## PtCuGa6 (P-6m2)
PET-OMat-S (machine-learned potential) results
ΔE_f: -0.1 eV/atom

## ZrSb2 (Fddd)
PBEsol results
ΔE_f: -0.5 eV/atom

## Mg4GeSiO8 (F-43m)
PBE results
ΔE_f: -2.5 eV/atom

## ordered CsSnCl₁.₅Br₁.₅ (No. 99)
LDA results
remark: doubtful: it includes the strain energy of another functional's geometry
ΔE_f: -1.5 eV/atom

## cubic lead(II) titanate (No. 221), relaxed from Pm-3m
PBEsol results
ΔE_f: -2.4 eV/atom
measured: PbTiO3 (distorted CaTiO3 type, P4mm): formation enthalpy = -286.5 kcal/mol (298 K)

## ordered NbSe₀.₅Te₁.₅ (No. 156)
LDA results
remark: doubtful: it includes the strain energy of another functional's geometry
ΔE_f: -0.5 eV/atom

## NiSO₃ (No. 62)
PBE+U results
ΔE_f: -1.5 eV/atom

## MgGe2SiO5 (P3m1)
r2SCAN results
remark: doubtful: it includes the strain energy of another functional's geometry
ΔE_f: -1.6 eV/atom

## InCuO (Cmme)
SCAN results
remark: doubtful: it includes the strain energy of another functional's geometry
ΔE_f: -0.6 eV/atom

## ReZnPb₂O₆ (No. 225)
SevenNet-l3i5 (machine-learned potential) results
ΔE_f: -1.3 eV/atom

## AlAuLu (No. 216)
PBE results
ΔE_f: -0.6 eV/atom

## ordered CoGe₀.₂₅Si₀.₇₅ (No. 146)
PBE results
remark: doubtful: it includes the strain energy of another functional's geometry
ΔE_f: -0.4 eV/atom

## Co₆WTa (No. 187)
WC results
remark: doubtful: it includes the strain energy of another functional's geometry
ΔE_f: -0.2 eV/atom

## ordered Lu₂CTe₀.₅Se₀.₅ (No. 160)
PBEsol results
ΔE_f: -0.5 eV/atom

## Nb₂LaKO₆ (No. 123)
AM05 results
ΔE_f: -2.8 eV/atom

## PtSn₃Te₈ (No. 164)
SCAN results
remark: doubtful: it includes the strain energy of another functional's geometry
ΔE_f: -0.2 eV/atom